DFT results

VCoAs [P4/nmm] by PET-OMat-S (machine-learned potential) -> ΔH_f -0.3 eV atom⁻¹
PdSe2Br2Cl4 [P-1], at 4 GPa by rVV10 -> cell volume per atom 24 Å3/atom